First-principles data

transition-state theory on HSE06-D3(BJ)//r2SCAN+rVV10 gives the reaction OctSH → C8H17S* + H* (by S-H scission; OctSH = 1-octanethiol) on amorphous HfO<sub>2</sub> surface with an OH density of 6.7 nm⁻² (supercell area 2.39 nm², p<sub>gas</sub> = 10 Pa) (remark: r2SCAN+rVV10 missed its lab check on sticking probabilities; one patch of a glass that a learned potential made; with estimated vibrations) a log10(k/s⁻¹) from the adsorbed state at 250 °C of 9.1.